Calculated properties

gaseous Mo(iPrCp)2H, name: hydridobis(isopropylcyclopentadienyl)molybdenum
functional: ωB97X-D3(BJ)
highest Hirshfeld spin population on one isopropylcyclopentadienyl ligand: 0.09
Hirshfeld spin population on the lone H on the central Mo: 0.00